| Formula | Space group | System | Method | Remark | Result |
|---|---|---|---|---|---|
| wurtzite AlN | - | O–Ge defect pair ($\mathrm{O_{N}}$–$\mathrm{Ge_{Al}}$), charge +1, spin 1/2, about Cs symmetry, nucleus: N with 1 Ge at 1.90 Å and 3 Al at 1.90 to 1.93 Å, 1.9 Å from the atom with the most spin | HSE06 | this charge is never the stable one | ¹⁴N principal hyperfine coupling constant (smallest in magnitude) 24.0 MHz; ¹⁴N HFC principal value A$_{ii}$ (second largest in magnitude) 24.2 MHz; ¹⁴N hyperfine A-tensor eigenvalue with the largest absolute value 40.4 MHz; core polarisation term of the ¹⁴N isotropic HFCC -4.82 MHz |
| non-crystalline In–Ga–Zn oxide with [In]:[Ga]:[Zn] = 10:1:1 | - | O atom (neighbours In at 2.05 Å (which has 5 O), In at 2.09 Å (6 O), In at 2.10 Å (4 O); 2.18 Å from the defect) at an O vacancy (charge +2; the missing O was bonded to 4 In; nearest metals In at 2.2 Å, In at 2.4 Å, In at 2.7 Å, In at 2.8 Å and In at 3.5 Å), smeared by 1 eV, energy axis anchored to the peak position measured for ZnO | r2SCAN with a full core hole | not checked against measurements; a learned potential made the glass | X-ray absorption cross-section σ at O K-edge peak 1 of 5 0.97 Mb; O K-edge XAS peak cross-section (peak 2 of 5) 0.53 Mb; O K-edge XAS peak height (absolute cross section, 3rd of 5 peaks) 0.65 Mb; absolute height of the 4th of 5 oxygen K-edge XAS peaks 0.52 Mb; absolute height of the 5th of 5 oxygen K-edge XAS peaks 0.50 Mb |
| amorphous phosphosilicate with a 1:8 phosphorus-to-silicon atom ratio (represented by Si$_{32}$P$_4$O$_{74}$) | - | reaction Si-O + H2S → Si-SH + H-O of one molecule with one Si-O bond, for one representative 1.61 Å Si–O bond, attacked Si coordinated by 4 O, leaving O by 2 Si, Si–O–Si angle 158° | transition-state theory on r2SCAN+rVV10 | not checked against measurements; the glass is a bond-switching model; no tunnelling or back reaction | log10 of the frequency factor in s⁻¹ at 900 °C, zero-point term included 11.7 |
| α-cristobalite SiO2(101) with 4.9 single silanols per nm² | - | band of the bend of OH bonded to Hf and Si (one mode per cell) at the reacting site after the step O-HfCl3* + H2O2 → O-HfCl2(OOH)* + HCl (earlier: HfCl4 binds at O-H and loses Cl as HCl), 1.6 nm² cell | PBEsol | such values missed their lab check in r2SCAN+rVV10; the product may have lower forms | harmonic normal-mode frequency 1234 cm⁻¹ |
| gas-phase abstraction Rh(C2H4)2(acac) + Cl → Rh(CH3C(O)CHC(CH2)O)(C2H4)2 + HCl | - | acac: acetylacetonate | ωB97M-V//ωB97X-D3(BJ) | this method missed its lab check on activation energies; a lower saddle may exist | 298 K activation enthalpy for the doublet channel measured from the separated-reactant asymptote -11.3 kJ mol⁻¹ |
| bare TiO$_2$ rutile (110) surface | - | C atom (in C5HF6O2; bonded to H and 2 C) of reacted hexafluoroacetylacetone (enol) (split into C5HF6O2 (on Ti) and H (on O)), areal coverage of 0.87 per square nanometer | r2SCAN+rVV10 | other products may be lower | internuclear distance of the carbon-hydrogen bond 1.08 angstrom; d(C–C) 1.39 angstrom; z − z(top heavy atom of the adsorbate-free surface) 2.2 angstrom |
| β-Si$_3$N$_4$(0001) with a mixed termination of 6.0 NH$_2$ nm⁻² and 6.0 NH nm⁻² | - | etch step (*N)2(*NH)Sn(NH2) + HF(g) + H2O(g) → (*N)2(*NH)SnF + H2O(g) + NH3(g) (HF replacing NH2, with H2O as the proton's relay; Sn in place of the reacting Si atom), computational cell spanning 1.50 nm² in the surface plane | transition-state theory on HSE06-D3(BJ)//r2SCAN+rVV10 | r2SCAN+rVV10 missed its lab check on barriers; a proton is already shared or passed in the adsorbed state; the products lie above the transition state | base-10 logarithm of the first-order rate constant in s⁻¹ for reaction of the adsorbed reactant at 25 °C 6.7; base-10 logarithm of the first-order rate constant in s⁻¹ for reaction of the adsorbed reactant at 250 °C 9.2; base-10 logarithm of the first-order rate constant in s⁻¹ for reaction of the adsorbed reactant at 600 °C 10.5 |
| GaN | P6$_3$mc | ordered substitutional alloy with Mg occupying 1/8 of the Ga sites, B4 parent lattice, cell formula Ga$_7$MgN$_8$, cell symmetry P3m1, total charge 0, tensile axis [0001], uniaxial stress conditions | r²SCAN | run without spin, though a magnetic state lies lower at the highest stress | volume strain ε$_V$ in tension at ε = 1% 0.5 %; volume strain ε$_V$ in tension at ε = 2.5% 1.3 %; volume strain ε$_V$ in tension at ε = 5% 2.9 %; volume strain ε$_V$ in tension at ε = 7.5% 4.6 %; volume strain ε$_V$ in tension at ε = 10% 6.5 %; volume strain ε$_V$ in tension at ε = 12.5% 8.6 % |
| the reaction Rh(CH2CHCH2)(CO)2* + O* → Rh(CO)2* + CH2CH(CH2)O* on Rh(100) | - | - | harmonic transition-state theory on r2SCAN+rVV10//rev-vdW-DF2 | the same calculation in rev-vdW-DF2 missed its lab check on barriers; the saddle is only one stage's, and another may be higher; a much lower path may exist; DFT didn't follow the whole path | log10(k$_f$/s⁻¹) at 200 °C, per site at unit coverages -2.9; log10(k$_f$/s⁻¹) at 300 °C, per site at unit coverages -0.1; log10(k$_f$/s⁻¹) at 400 °C, per site at unit coverages 1.8; log10 of the reverse rate constant in s⁻¹ at 300 °C, per site at unit coverages 4.2 |
| Ni2Si | Pnma | Sn migration by the vacancy mechanism, on Ni's site, paired with a vacancy of Ni, axes b < a < c | r²SCAN | not checked against measurements | E$_b$(solute–vacancy), with E$_b$ > 0 for attraction 0.48 eV |
| non-crystalline In–Ga–Zn oxide with [In]:[Ga]:[Zn] = 2:1:3 | - | O atom (bonded to 1 In and 3 Zn; 3.35 Å from the defect) at an O vacancy (charge 0; the missing O was bonded to 1 In and 2 Zn; nearest metals Zn at 1.2 Å, In at 1.8 Å, Zn at 2.5 Å, Zn at 3.3 Å and Zn at 3.3 Å) | r²SCAN | such values missed their lab check; a learned potential made the glass | C_Q(¹⁷O) 2.58 MHz; electric-field-gradient (EFG) asymmetry η 0.23 |
| exchange reaction MoI$_4$(g) + SiCl$_4$(g) → MoClI$_3$(g) + SiCl$_3$I(g) | - | - | ωB97M-V//ωB97X-D3(BJ) | - | Eckart-barrier tunneling enhancement factor at the highest saddle point at 100 °C 1; Eckart-barrier tunneling enhancement factor at the highest saddle point at 200 °C 1; Eckart-barrier tunneling enhancement factor at the highest saddle point at 300 °C 1; Eckart-barrier tunneling enhancement factor at the highest saddle point at 400 °C 1 |
| reaction TaF$_5$* → TaF$_4$* + F* on Al-terminated Al$_3$Ta(110) precovered with 2.9 C$_2$H$_5$ per nm² | - | 1.4 nm² of surface per periodic cell | harmonic transition-state theory on rev-vdW-DF2 | this method missed its lab check on clean surfaces' barriers | log10 of the forward rate constant in s⁻¹ at 200 °C 12.0; log10 of the forward rate constant in s⁻¹ at 300 °C 12.2; log10 of the forward rate constant in s⁻¹ at 400 °C 12.2; log10 of the reverse rate constant in s⁻¹ at 300 °C, per site at unit coverages 10.4; log10(s$_r$) at 300 °C, with s$_r$ the reactive sticking coefficient without blocking by the layer 0.0 |
| non-crystalline In–Ga–Zn oxide with [In]:[Ga]:[Zn] = 2:3:1 | - | O atom (neighbours Ga at 1.85 Å (which has 4 O), In at 2.09 Å (5 O), In at 2.14 Å (4 O); 2.57 Å from the defect) at an O vacancy (charge +2; the missing O was bonded to 3 In; nearest metals In at 2.2 Å, In at 2.4 Å, In at 2.7 Å, Ga at 2.8 Å and Zn at 3.3 Å) | LAK on r2SCAN geometries | such values missed their lab check; a learned potential made the glass | C_Q(¹⁷O) 5.85 MHz; electric-field-gradient (EFG) asymmetry η 0.46 |
| Si diffusion along the Σ11 (332)[1-10] symmetric tilt grain boundary in fcc Al | - | - | r²SCAN | this method missed its lab check | segregation energy, E$_{seg}$, with respect to the most stable bulk site in Al (negative for attraction) -0.31 eV |
| In-Zn-O in the amorphous phase (In:Zn at. ratio 1:3) | - | Zn atom (bonded to 5 O; 2.45 Å from the defect) at two interstitial H from a split H2 (charge 0; as one H on metal and a hydroxyl; the metals nearest to either H are Zn at 1.6 Å, Zn at 1.7 Å, Zn at 2.5 Å, Zn at 2.5 Å and In at 2.7 Å) | r²SCAN | such values missed their lab check; a learned potential made the glass; includes a lasting rearrangement of the glass | ⁶⁷Zn quadrupole coupling C_Q (eQV_zz/h) 13.2 MHz; electric-field-gradient (EFG) asymmetry η 0.47 |
| hydroxylated m-HfO$_2$($\bar{1}$11) surface (OH coverage: 2.3 nm⁻² terminal, 2.3 nm⁻² bridging) | - | band of the umbrella of CH3 bonded to Al (one mode per cell) at the reacting site after the step O-H* + AlMe3 → O-AlMe2* + CH4, cell covering 1.3 square nanometres | rev-vdW-DF2 | not checked against measurements; the product may have lower forms | I$_{IR}$ per cell (E ⊥ surface) 13 km/mol |
| SrTiO$_3$(001) (tetragonal, SrO-terminated), starting from the bare surface, with 2.5 O per square nanometre exchanged for 2 F apiece | - | simulation cell with a 1.21 nm² cross-section parallel to the surface | r2SCAN+rVV10 | from a provisional projection | mean ICOHP of the intact Ti–O back bonds before modification, for surface Ti bonded to 1 F of the added atoms -4.44 eV; ⟨ICOHP⟩ of intact Ti–O backbonds, after modification, surface Ti with 1 added F -4.96 eV |
| decomposition of surface-bound CH$_3$CH$_2$I to surface-bound CH$_2$CH$_2$I and H on Mo(110) with 4.5 coadsorbed N(CH$_3$)$_2$ per nm² | - | 1.12 nm² of surface per periodic cell | RPBE//rev-vdW-DF2 | the layer rearranges into a higher form than its reference, and a lower one may exist; a lower path, on which other bonds change too, may exist; the clean surface's value is doubtful; a reactant or product has no intact minimum | ΔE$_{TS}$ relative to the clean surface (gas-phase reference for both) 2.19 eV |
| single W adatom on Ta(110) with Mg in a quarter of its top layer | - | - | RPBE | the same calculation in r2SCAN+rVV10 missed its lab check on metal adatoms; the adatom is metastable, as it's lower once it enters or rearranges the surface; the added element's arrangement is assumed | adsorption energy referenced to the isolated gas-phase atom (negative if bound) -5.916 eV |
| intermediate in the gas-phase ligand-exchange reaction PtF$_6$ + BCl$_3$ → PtClF$_5$ + BCl$_2$F | - | triplet, whose only reacting bonds are the old Pt-F and the new B-F | PBE0-D3(BJ)//ωB97X-D3(BJ) | not checked against measurements; strong spin-orbit coupling is left out | H(298 K) − ΣH(free reactants, 298 K) -63.6 kJ mol⁻¹ |
| substitutional Be on the Ta site in amorphous TaB$_2$ | - | arithmetic mean over sites | r²SCAN | not checked against measurements; a learned potential made the glass; some hops differ from the host atom's; only 2 sites gave a value; sites were chosen for an easy hop of the host's atom | defect-pair binding energy with a neighbouring V_Ta (positive: attractive, negative: repulsive) -0.23 eV |
| In-Ga-O in the amorphous phase (In:Ga at. ratio 1:2) | - | O atom (bonded to 3 In and 1 Ga; 3.77 Å from the defect) at interstitial H (charge +1; as a hydroxyl; nearest metals Ga at 2.5 Å, Ga at 2.6 Å, Ga at 2.8 Å, Ga at 2.9 Å and In at 3.1 Å) | r²SCAN | such values missed their lab check; a learned potential made the glass; includes a lasting rearrangement of the glass | C_Q(¹⁷O) -1.37 MHz; electric-field-gradient (EFG) asymmetry η 0.48 |
| adsorbed Si$_3$H$_8$ on the Si-terminated (110) surface of Mo$_3$Si at a preadsorbed Si coverage of 8.9 atoms nm⁻² | - | 1.35 nm² of surface per periodic cell | r2SCAN+rVV10//rev-vdW-DF2 | the same calculation in rev-vdW-DF2 missed its lab check on clean surfaces; it may split as it lands; it binds differently on the clean surface | ΔΔE_ads vs. clean surface (positive = weaker binding) 1.72 eV |